{"compound": "TiSiO4", "space_group": "No. 65", "system": "on the lattice of SnSiO4", "method": "LDA", "computed smallest direct gap [eV]": 0.981}
{"compound": "MnP-type WP", "system": "+2% biaxial strain in the (010) plane, other dimensions held", "method": "r2SCAN", "mean distance to the nearest neighbour [Å]": 2.485, "shortest distance from P to its first shell of neighbours [Å]": 2.485, "longest distance from P to its first shell of neighbours [Å]": 2.895}
{"compound": "AlGa2InSb2As2", "space_group": "No. 8", "system": "-3% uniaxial strain along [001]", "method": "SevenNet-0 (machine-learned potential)", "remark": "without LO-TO splitting", "highest zone-center phonon frequency [cm-1]": 304}
{"compound": "PtTiGe", "space_group": "No. 187", "method": "HSE06", "volume [Å³/atom]": 15}
{"compound": "In2CdSiO6", "space_group": "No. 148", "method": "r2SCAN", "computed smallest direct gap [eV]": 2.032}
{"compound": "BaGaSb", "space_group": "P3m1", "method": "PET-OMAD-S (machine-learned potential)", "volume [Å³/atom]": 31}
{"compound": "InPOS3", "space_group": "No. 1", "method": "TASK", "remark": "doubtful", "hole mass (harmonic mean over directions) [m_e]": 1.477}
{"compound": "Zr3HfSeTe7", "space_group": "No. 6", "method": "SOGGA", "remark": "doubtful: it includes the strain energy of another functional's geometry", "formation energy [eV/atom]": -0.9}
{"compound": "Hg3SeTe2", "space_group": "I-4m2", "system": "-1.5% uniaxial strain along [100]", "method": "PET-OMAD-S (machine-learned potential)", "remark": "without LO-TO splitting", "highest zone-center phonon frequency [cm-1]": 149}
{"compound": "HfZr2N", "space_group": "No. 71", "method": "mBEEF", "formation energy [eV/atom]": -1.0}
{"compound": "CaKI2Br", "space_group": "No. 1", "system": "+2% biaxial strain in the (001) plane", "method": "PET-MAD-S 1.6+D3(BJ) (machine-learned potential)", "energy relative to the unstrained cell [meV/atom]": 2.010, "mean in-plane stress, positive in tension [GPa]": 0.401}
{"compound": "BiTeBr", "space_group": "P21/m", "measured": "BiTeBr (rhombohedral): band gap 0.62 eV", "method": "DD-r2SCANH+SOC", "computed band gap [eV]": 1.1}